{"compound": "diffusion of the pair of substitutional Cl and a vacancy on N sites along the (11-21) twin boundary in WC-type TaN", "method": "DFT (PBEsol)", "remark": "not checked against measurements; not relaxed in its magnetic state", "E_segr vs the same defect in bulk TaN (<0 = bound) [eV]": -4.02}